Computed values

Crystal & System & Theory & Zr-S distance (center to ligand) [Å] & S-Zr-S angle [degrees] \\
\hline
gaseous ZrS2⁺ & doublet, cation of: zirconium disulfide & ωB97X-D3(BJ) & 2.192 & 88 \\